First-principles data

Calculations on GaInSc2Y4N8 (Cm) (-1.2% biaxial strain in the (001) plane) with DFT (r2SCAN) yield a directional harmonic mean hole mass ⟨1/m_h*⟩⁻¹ of 0.650 m₀. Calculations on Zn2Mg2S2SeTe (P1) (-3% biaxial strain in the (001) plane) with DFT-PBE yield a directional harmonic mean hole mass ⟨1/m_h*⟩⁻¹ of 0.458 m₀, an energy difference ΔE with respect to the unstrained lattice of 11.12 meV/atom and a mean biaxial stress (tension positive) of -2.257 GPa. With DFT-PBEsol, we obtain for InSc5N6 (C2/m) a directional harmonic mean hole mass ⟨1/m_h*⟩⁻¹ of 0.518 m₀. With PBE+D2, we obtain for ScCu2InO4 (C2/m) (remark: doubtful) a directional harmonic mean hole mass ⟨1/m_h*⟩⁻¹ of 3.564 m₀. With DFT-PBE, we obtain for Ge2Si3 (C2/m) a directional harmonic mean hole mass ⟨1/m_h*⟩⁻¹ of 0.162 m₀. Calculations on PbSi2N4 (Cc) with GFN1-xTB (tight binding) (remark: doubtful) yield a directional harmonic mean hole mass ⟨1/m_h*⟩⁻¹ of 3.273 m₀. Calculations on 2H-AgGaO2 (P63/mmc) (-2.4% biaxial strain in the (0001) plane) with PBE+D3 yield a directional harmonic mean hole mass ⟨1/m_h*⟩⁻¹ of 1.300 m₀. With revPBE, we obtain for InSc2N3 (P-3m1) (at 3 GPa) a directional harmonic mean hole mass ⟨1/m_h*⟩⁻¹ of 0.423 m₀. Calculations on SnGeSe2 (Cmc2_1) with SCAN yield a directional harmonic mean hole mass ⟨1/m_h*⟩⁻¹ of 0.299 m₀. Calculations on Ag4FCl3 (P4/mmm) (+0.5% biaxial strain in the (110) plane) with PBE+D3(BJ) yield a directional harmonic mean hole mass ⟨1/m_h*⟩⁻¹ of 0.674 m₀. With DFT (LDA), we obtain for MnMgSe2 (P-4m2) a directional harmonic mean hole mass ⟨1/m_h*⟩⁻¹ of 2.551 m₀, a highest Γ-point phonon frequency of the simulation cell of 296.2 cm⁻¹ and a largest atomic spin magnetic moment of 4.271 μ_B. With DFT (LDA), we obtain for GeSiN2O (Cc) (+3% biaxial strain in the (001) plane, other dimensions held) a directional harmonic mean hole mass ⟨1/m_h*⟩⁻¹ of 2.335 m₀. Calculations on TiSi2O6 (C222) (-1.5% biaxial strain in the (001) plane) with DFT (r2SCAN) yield a directional harmonic mean hole mass ⟨1/m_h*⟩⁻¹ of 1.991 m₀, an energy difference ΔE with respect to the unstrained lattice of 2.683 meV/atom and a mean biaxial stress (tension positive) of -1.724 GPa. With DFT-PBE, we obtain for TaHf2ScO8 (I-4) (+3% biaxial strain in the (001) plane) a directional harmonic mean hole mass ⟨1/m_h*⟩⁻¹ of 1.580 m₀. With DFT (r2SCAN), we obtain for Ga5InP3As3 (Cm) (-2.25% biaxial strain in the (001) plane) a directional harmonic mean hole mass ⟨1/m_h*⟩⁻¹ of 0.219 m₀, an energy difference ΔE with respect to the unstrained lattice of 10.96 meV/atom and a mean biaxial stress (tension positive) of -3.553 GPa. With rSCAN, we obtain for AlBN2 (P3m1) a directional harmonic mean hole mass ⟨1/m_h*⟩⁻¹ of 0.846 m₀. With DFT (r2SCAN), we obtain for RhMn4Li7O12 (C2) a directional harmonic mean hole mass ⟨1/m_h*⟩⁻¹ of 3.410 m₀ and a largest atomic spin magnetic moment of 3.650 μ_B. With DFT-PBEsol, we obtain for ZnHgSiSe2S2 (P-4) (+1.5% biaxial strain in the (110) plane) a directional harmonic mean hole mass ⟨1/m_h*⟩⁻¹ of 0.594 m₀, an energy difference ΔE with respect to the unstrained lattice of 2.341 meV/atom and a mean biaxial stress (tension positive) of 1.250 GPa. Calculations on PtHfSi (F-43m) with DFT-PBEsol yield a directional harmonic mean hole mass ⟨1/m_h*⟩⁻¹ of 0.437 m₀, a Voigt–Reuss–Hill shear modulus of 71.41 GPa, a modulus of elasticity (Hill average) of 188.8 GPa, a single-crystal elastic constant C11 of 248.4 GPa and a single-crystal elastic constant C12 of 141.6 GPa. With DFT-PBEsol, we obtain for tin dioxide (P6_222) (at 4 GPa) (remark: doubtful) a directional harmonic mean hole mass ⟨1/m_h*⟩⁻¹ of 6.943 m₀. With GLLB-SC, we obtain for AlGa5N6 (P3m1) a directional harmonic mean hole mass ⟨1/m_h*⟩⁻¹ of 0.570 m₀. With DFT-PBEsol, we obtain for ZnHgS2 (P6_3mc) (+2.25% shear strain between [1-100] and [0001]) a directional harmonic mean hole mass ⟨1/m_h*⟩⁻¹ of 0.165 m₀, an energy difference ΔE with respect to the unstrained lattice of 0.729 meV/atom and a shear stress of 0.468 GPa. With DFT-PBE, we obtain for Sc2GeSiO7 (Cm) (remark: doubtful) a directional harmonic mean hole mass ⟨1/m_h*⟩⁻¹ of 3.092 m₀. Calculations on InB7N8 (Cmm2) (at 8 GPa) with optB86b-vdW (remark: doubtful) yield a directional harmonic mean hole mass ⟨1/m_h*⟩⁻¹ of 0.712 m₀.